DFT results

reaction ReO(NH2)(g) + e⁻ → ReO⁺(g) + NH2⁻(g) + e⁻ by B2GP-PLYP-D3(BJ)//ωB97X-D3(BJ) (remark: not checked against measurements; a ground state's spin is unsure) => thermochemical threshold at 0 K 12.38 eV
Cl substituting for Al at the Σ5 (310)[001] symmetric tilt grain boundary in CsCl-type NiAl, 1.29 solute atoms per nm² by DFT-r2SCAN (remark: not checked against measurements) => segregation energy at the most favorable site relative to the corresponding bulk NiAl site, negative if segregating -2.09 eV
gas-phase reaction SiH2Br2 → SiHBr2 + H by rev-vdW-DF2//PBE0-D3(BJ) (remark: not checked against measurements) => ΔHr(T = 298 K) 359.0 kJ/mol
hydroxylated m-ZrO2(-111) slab carrying 4.5 bridging OH per nm², reaction O-H* + Hf(MeCp)2Me2 → O-Hf(MeCp)2Me* + CH4 (Hf(MeCp)2Me2 = dimethylbis(methylcyclopentadienyl)hafnium), at a gas pressure of 10 Pa, in a 1.33 nm² simulation cell by transition-state theory on ωB97M-V//r²SCAN+rVV10 (remark: r2SCAN+rVV10 missed its lab check on sticking probabilities; a lower path may exist) => log10 of the site-normalized net reaction rate in s⁻¹ at 150 °C, with competing channels neglected 3.7, log10 of the site-normalized net reaction rate in s⁻¹ at 250 °C, with competing channels neglected 2.8, log10 of the site-normalized net reaction rate in s⁻¹ at 350 °C, with competing channels neglected 2.0, log10 of the site-normalized net reaction rate in s⁻¹ at 450 °C, with competing channels neglected 1.4
Ir self-adatom on Ir(111) in the presence of 0.25 ML Cl by r²SCAN+rVV10 (remark: not checked against measurements; the adatom is metastable, as it's lower once it enters or rearranges the surface; it may sink or react before it hops; the slab's magnetism may be an artefact; the added element's arrangement is assumed) => minimum activation energy for surface diffusion by hopping 0.395 eV
He–Os pair (neutral atoms, isolated), in the lowest electronic state located by scalar-relativistic r²SCAN => energy of the highest occupied orbital at an internuclear distance of 0.1 Å -6.01 eV, energy of the highest occupied orbital at an internuclear distance of 0.125 Å -5.90 eV, energy of the highest occupied orbital at an internuclear distance of 0.15 Å -5.76 eV, energy of the highest occupied orbital at an internuclear distance of 0.2 Å -5.54 eV, energy of the highest occupied orbital at an internuclear distance of 0.25 Å -5.38 eV, energy of the highest occupied orbital at an internuclear distance of 0.3 Å -5.17 eV
amorphous HfF4, reaction HfI3* + F* + HI(g) → HfI4* + HF(g) at a top Hf atom (originally bonded to 6 F), simulation cell with a 1.39 nm² cross-section parallel to the surface by HSE06-D3(BJ)//r²SCAN+rVV10 (remark: not checked against measurements; a state may be metastable; one site of one small amorphous model) => ΔE_rxn for the ligand-uptake step 0.79 eV
substitutional Sn on one Si site 1.4 Å below the Si-terminated NiSi2(111) surface by BEEF-vdW on rescaled rev-vdW-DF2 geometries (remark: the same calculation in rev-vdW-DF2 missed its lab check on pure metals; metastable, as the impurity lies lower away from the site) => substitution energy referenced to solid α-Sn and solid Si 1.44 eV, segregation energy E_seg with respect to the same type of site at a depth of 4.6 Å (negative if this site is favoured) 0.18 eV
sapphire (aluminum(III) oxide), C on the Al site (CAl), most favourable atomic arrangement for each defect charge by DD-r²SCAN (remark: not checked against measurements) => relaxation volume (charge state -1, electron reservoir at the VBM) 1.5 Å3, Ω_rel for q = -1 with EF at the conduction-band minimum -6.5 Å3, gradient of formation energy against tensile biaxial strain, (001) plane, charge -1, p-type limit (EF at VBM) -63 meV/%, dE^f/dε under [100] uniaxial tension, charge state -1, EF = EV -22 meV/%
amorphous indium gallium zinc oxide with an atomic ratio of In:Ga:Zn = 1:3:6, O atom (bonded to 1 In and 2 Zn; 3.46 Å from the defect) at an O vacancy (charge 0; the missing O was bonded to 2 In, 1 Ga and 1 Zn; nearest metals Zn at 1.8 Å, In at 1.8 Å, Ga at 2.3 Å, In at 2.6 Å and Zn at 3.3 Å) by HSE06 on r²SCAN geometries (remark: such values missed their lab check; a learned potential made the glass; it may ionize in a larger cell; the sign means little, as η is near 1) => ¹⁷O quadrupolar coupling constant C_Q -5.14 MHz
the reaction H2* + I* → HI* + H* on Al-terminated θ-CuAl2(001) by optB88-vdW//rev-vdW-DF2 (remark: the same calculation in rev-vdW-DF2 missed its lab check; only an estimate, as no saddle converged) => activation energy Ea (reference: reactants adsorbed separately) 1.32 eV
HfO2 with the monoclinic P21/c structure, Sc acceptors on 12.5% of the cation sublattice, O-site vacancies (3.12%) providing charge compensation, in-plane lattice fixed to the polar phase's (001) plane at +2% biaxial strain, most stable orientation of this phase, one Hf28Sc4O62 special quasirandom structure by DFT-PBEsol (remark: not checked against measurements) => mean static dielectric constant at fixed strain 17.8, εr,⊥ (static, clamped), long axis and twofold axis in the film's plane 19.5, direction-averaged optical permittivity 4.86, lowest principal static κ at fixed strain 15.4, intermediate principal static dielectric constant (strain-clamped) 18.3, largest principal static dielectric constant at fixed strain 19.7
CHCHCHC* on Co/Si-terminated CoSi(100) by RPBE//rev-vdW-DF2 (remark: the same calculation in rev-vdW-DF2 missed its lab check) => ΔEf [CH4(g)/H2(g) reference] 5.91 eV
α-quartz silicon(IV) oxide, H–Mg defect pair (H_i–Mg_Si), C1-symmetric defect with net charge -1 by DFT-r2SCAN => defect bond length d_H-O from a single-k-point calculation in the 72-site supercell 0.974 angstrom, r(H···O) (defect H to nearest acceptor it faces, 72-site cell, 1×1×1 k-mesh) 2.318 angstrom, net μ_spin 0 μ_B
Cu(111) (clean surface), Co(CO)3(NO) adsorbed, cell footprint 0.88 nm² by transition-state theory on r²SCAN+rVV10 => Arrhenius parameter Ea of molecular desorption at 250 °C 1.07 eV, log10(A_des / s⁻¹) for molecular desorption at 250 °C 18.2, log10 k_des (k_des in s⁻¹) for desorption of the intact molecule at 150 °C 5.4, log10 k_des (k_des in s⁻¹) for desorption of the intact molecule at 250 °C 7.9, log10 k_des (k_des in s⁻¹) for desorption of the intact molecule at 350 °C 9.5, log10 k_des (k_des in s⁻¹) for desorption of the intact molecule at 450 °C 10.7
pristine p(2×2)-reconstructed Si(100) with buckled dimers, I atom (bonded to Si) of intact adsorbed SiH2I2, coverage 0.85 × 10¹⁴ cm⁻² by r²SCAN ΔSCF on r²SCAN+rVV10 geometries (remark: its lab check passed, but had no case like this; at best metastable, as a reacted form is lower) => I 3d5/2 XPS peak position on a binding-energy scale zeroed at the adsorbate-free surface's vacuum level and calibrated with one measured line 625.62 eV
MoSi2 (space group I4/mmm), randomly placed B atoms on Si sites, 5.8 per 100 lattice sites, or 9% of the Si sites by DFT-PBEsol => electronic density of states at the Fermi energy, N(EF) 0.28 states/(eV atom)
cubic lanthanum hexaboride (space group Pm-3m), r2SCAN-optimized geometry by DFT-PBEsol => ⟨vF⟩ 9.78 ×10⁵ m/s
N-for-O substitution at the (100) 180° domain wall of tetragonal PbTiO3, a and b constrained to SrTiO3 substrate values, total defect charge q = -1, defect at x, y, z = (0.5, 0.5, 0) in the non-polar parent phase cell, one per 65 Å² of wall area by PBEsol on r²SCAN+rVV10 geometries (remark: not checked against measurements; uncorrected for its images' field, which can attract the wall) => defect-to-DW binding energy (positive means attraction) 0.148 eV, absolute energy difference between the two domains 0.001 eV
4H-SiC (space group P63mc), Tc on Si's site, on the quasi-cubic site of Si, net spin 2 μB at charge +1 and 1 μB at charge 0 by DFT-HSE06 => (+1/0) charge transition level above the VBM 1.62 eV, (+1/0) charge transition level below the CBM 1.52 eV
amorphous indium gallium zinc oxide with an atomic ratio of In:Ga:Zn = 1:1:2, In atom (bonded to 5 O; to 6 O without the defect; 3.47 Å from the defect) at an O vacancy holding one H (charge +1; as H on metal; the missing O was bonded to 3 In and 1 Zn; nearest metals Zn at 1.9 Å, In at 2.2 Å, In at 2.3 Å, In at 2.7 Å and Zn at 3.6 Å) by DFT-r2SCAN (remark: not checked against measurements; a learned potential made the glass; includes a lasting rearrangement of the glass; without the cell's charged background, about 0.2 eV higher per unit of positive charge; with the core hole its sign may differ) => In 1s binding energy shift without final-state effects, relative to the In average in the defect-free film 0.15 eV, initial-state contribution to the In 1s binding energy shift, referenced to the same atom with no defect present 0.18 eV
cubic metallic silver (space group Fm-3m), cleavage along the (110) plane, interlayer spacing 1.45 Å at the cleavage plane by DFT-r2SCAN (remark: not checked against measurements) => Griffith work of fracture after relaxation in a 1×1 in-plane cell (both fracture surfaces together) 2.14 J/m^2, unrelaxed cleavage energy (total for both faces) 2.20 J/m^2, peak tensile stress in unrelaxed cleavage 12.2 GPa, displacement jump at peak traction 0.6 angstrom, unrelaxed cleavage energy per broken bond 0.27 eV
tetragonal NbRu, r2SCAN-optimized geometry by r²SCAN + SOC + Boltzmann transport with a constant relaxation time (remark: the same calculation in r2SCAN missed its lab check on Hall coefficients for a constant mean free path; the lattice has imaginary phonons at 295 K in one or more functionals; the mean Hall coefficient's sign depends on the scattering that is assumed) => ordinary RH (B ∥ a, B → 0, 295 K) 0.380 ×10⁻¹⁰ m³/C, low-field ordinary RH (295 K, H ∥ c) 0.729 ×10⁻¹⁰ m³/C, ordinary Hall effect (OHE) coefficient averaged over orientations at 295 K (weak field, negative for electrons) 0.496 ×10⁻¹⁰ m³/C
Mo(110) with adsorbed SiBr2 by detailed balance with unit sticking on optB88-vdW//rev-vdW-DF2 (remark: the same calculation in rev-vdW-DF2 missed its lab check on binding energies; some starts fell apart, so it may be short-lived) => log10 of the desorption rate constant in s⁻¹ at 200 °C -16.7, log10 of the desorption rate constant in s⁻¹ at 300 °C -10.9, log10 of the desorption rate constant in s⁻¹ at 400 °C -6.9
reaction Ta(Cp)* → Ta* + (Cp)* on N-terminated ε-TaN(10-11) by harmonic transition-state theory on optB88-vdW//rev-vdW-DF2 (remark: the same calculation in rev-vdW-DF2 missed its lab check on barriers; the saddle has no imaginary mode on a rigid slab) => log10 of the forward rate constant in s⁻¹ at 200 °C -19.4, log10 of the forward rate constant in s⁻¹ at 300 °C -13.9, log10 of the forward rate constant in s⁻¹ at 400 °C -10.1, log10 of the reverse reaction rate per site in s⁻¹ at unit coverages and 300 °C -1.9
the gas-phase dissociative electron attachment e⁻ + Ni(MeCp) → Ni⁻ + MeCp by B2GP-PLYP-D3(BJ)//ωB97X-D3(BJ) (remark: not checked against measurements) => thermochemical threshold at 0 K 1.76 eV
gaseous GaMe3 by PBE0-D3(BJ) => Ga-C bond length (central atom to ligand) 1.963 angstrom, intrinsic atomic orbital (IAO) charge of the central Ga atom 0.96 e, Bader charge of the central Ga atom 1.32 e
metal-ferroelectric-metal stack of (001)-oriented P4mm BaTiO3 and Au(001) electrodes at zero bias, 17 cation planes thick, ending in TiO2, fcc Au strained to fit the film, abrupt single-domain model, at the interface that the polarization points toward by r²SCAN+rVV10 (remark: not checked against measurements) => interface distance d from the film's terminal cations to the electrode's first atomic layer 2.54 angstrom, buckling of the first electrode layer 0.00 angstrom, Q_Bader/A of the electrode's nearer half 0.24 e/nm², average atoms-in-molecules (AIM) charge q(O) of the film's outermost oxygen -1.20 e, largest outward offset of the film's O from its terminal cation layer 0.07 angstrom
fluorine-on-oxygen substitutional defect in amorphous indium-gallium-zinc oxide (In:Ga:Zn molar ratio of 3:1:2), parent site O, CN = 4: Ga 1.95 Å, In 2.08 Å, In 2.19 Å, In 2.27 Å, Fermi level: CBM, references: ½F2, ½O2 by HSE06 (relaxed in HSE06) (remark: a learned potential made the glass; not checked against measurements; one site in one model) => E_form, charge state +1 -0.55 eV, E_form, charge state -1 -0.20 eV
the gas-phase ion-pair formation e⁻ + ScH → Sc⁺ + H⁻ + e⁻ by ωB97M-V//ωB97X-D3(BJ) (remark: not checked against measurements; a ground state's spin is unsure; spin-contaminated) => thermochemical threshold at 0 K 7.99 eV
perovskite-phase SrTiO3 with La occupying 1 of the Sr sites and Al occupying 1 of the Ti sites in 4 formula units, lowest arrangement found, (111) film at +2% biaxial strain, space group P1, pseudocubic axes a ≤ b ≤ c by PBEsol on r²SCAN+rVV10 geometries (remark: not checked against measurements; for one orientation of the dopants) => average titanium Born charge along a 6.29 e, avg. Ti Born effective charge (BEC, bb component) 6.43 e, average dynamical effective charge of titanium in the c direction 6.43 e, average aluminum Born charge along a 3.96 e, avg. Al Born effective charge (BEC, bb component) 3.90 e, average dynamical effective charge of aluminum in the c direction 4.00 e
the gas-phase dissociation TeO(OH)⁺ → TeO⁺ + OH by ωB97M-V//ωB97X-D3(BJ) (remark: not checked against measurements) => energy of dissociation at 0 K 3.29 eV